DFT results

HSE06 hybrid DFT run on Ba4YPu3O12 (#229) finished: calculated energy gap = 1.1 eV
HSE06 hybrid DFT run on Hg2IrBr8 (#12) finished: calculated energy gap = 0.9 eV